Computed values

According to PBEsol ΔSCF on r²SCAN geometries, the point defect Se_O in InGaZnO4 [#10] (Ga and Zn ordered in rows, charge 0, on the O site with 1 Ga at 1.94 Å and 3 In at 2.21 to 2.23 Å, atom: In with 5 O at 2.11 to 2.29 Å and 1 Se at 2.52 Å, 2.5 Å from the defect) (remark: such values missed their lab check, which had only other elements) has a core-level In 3d binding-energy shift (relative to the same site in the perfect crystal) of -0.01 eV and a core-level In 3d binding-energy shift (relative to the mean over In's sites in the perfect crystal) of 0.01 eV.